Task: estimate the RPA@r²SCAN result for W2IrRh5 (Amm2).
Answer: enthalpy of mixing ΔH<sub>mix</sub> from the P63/mmc end members WIr<sub>3</sub> and WRh<sub>3</sub> -8.983 meV per atom

Q: What does RPA@r²SCAN give for WIrRh2 (Cmcm)?
A: The enthalpy of mixing ΔH<sub>mix</sub> from the P63/mmc end members WIr<sub>3</sub> and WRh<sub>3</sub> is -12.02 meV per atom.